Simulation summary

According to PBEsol, a (100) slab of As1 Co2 P1 Sr1 [#107] (5.7 Å film) has a mean NN distance of 2.356 Å, a separation of the film's two opposite outermost atomic planes of 4.167 Å and a min. internuclear distance of 2.069 Å.

According to PBEsol, a (101) slab of N2 Sb1 U2 [#139] (10.9 Å film) has a mean NN distance of 2.352 Å, a separation of the film's two opposite outermost atomic planes of 9.377 Å and a min. internuclear distance of 2.093 Å.